Calculated properties

coincidence interface of C54 TiSi2(001) with two sheets of graphene, matched at 1:4 surface cells, rotated by 0.1°, graphene strained by -2.8% and -3.4%, with a the shortest axis and c the longest | r²SCAN+rVV10 (remark: an idealized interface; the partner is strained, as a thick film wouldn't be; a lower structure may exist) | smallest cross-interface Si-C distance 3.19 Å | smallest cross-interface Ti-C distance 2.44 Å